{"formula": "amorphous In-Ga-Zn-O (In:Ga:Zn = 1:4:1)", "case": "Ga atom (bonded to 4 O; 2.41 Å from the defect) at interstitial H (charge -1; as a hydroxyl; nearest metals Ga at 2.4 Å, In at 2.4 Å, Ga at 2.5 Å, Zn at 2.6 Å and Ga at 2.7 Å)", "xc": "r2SCAN", "remark": "not checked against measurements; a learned potential made the glass; metals trap two of the electrons, and in HSE06 such forms are almost never as stable as charge +1; without the cell's charged background, about 0.2 eV higher per unit of positive charge; with the core hole its sign may differ", "initial-state Ga 1s core-level binding energy shift relative to the Ga average in the defect-free film [eV]": 0.22, "change in the atom's initial-state Ga 1s binding energy on introducing the defect [eV]": 0.00}
{"formula": "a-GaZnO (Ga:Zn = 1:1)", "case": "Ga atom (bonded to 5 O; 2.94 Å from the defect) at interstitial H (charge -1; as a hydroxyl; nearest metals Zn at 2.3 Å, Zn at 2.4 Å, Ga at 2.6 Å, Zn at 2.9 Å and Ga at 2.9 Å)", "xc": "r2SCAN", "remark": "not checked against measurements; a learned potential made the glass; metals trap two of the electrons; includes a lasting rearrangement of the glass; without the cell's charged background, about 0.2 eV higher per unit of positive charge; with the core hole its sign may differ", "initial-state Ga 1s core-level binding energy shift relative to the Ga average in the defect-free film [eV]": 0.26, "change in the atom's initial-state Ga 1s binding energy on introducing the defect [eV]": 0.18}